Computed values

- Q³ α-cristobalite SiO2(101) surface (4.9 SiOH nm⁻²), band of the Si-O stretch of O bonded to C and Si (mixed with the symmetric Si-C stretch of CH3 bonded to Si; one mode per cell) at the reacting site after the step O-H* + SiMe3(OEt) → O-SiMe2(OEt)* + CH4, 1.6 nm² cell: r2SCAN+rVV10 (remark: not checked against measurements; the product may have lower forms) IR intensity per cell with the field normal to the surface 15 km/mol
- (0001)-oriented β-Si3N4 with 6.0 NH2 and 6.0 NH surface species per nm², band of the bend of NH bonded to two Si (3 modes per cell) at the reacting site before the step N-H* + HfCl4 → N-HfCl3* + HCl, 1.5 nm² cell: DFT (PBEsol) (remark: not checked against measurements; rough, from few k-points) IR intensity per cell summed over both in-plane directions 630 km/mol
- otherwise H-covered Si(110), band of the O-H stretch of OH bonded to Si (one mode per cell) at the reacting site after the step H2O(g) → OH* + H* (at two bonded surface atoms (bare Si and bare Si)), 1.3 nm² cell: r2SCAN+rVV10 (remark: not checked against measurements; the product may have lower forms) IR intensity per cell with the field normal to the surface 0.5 km/mol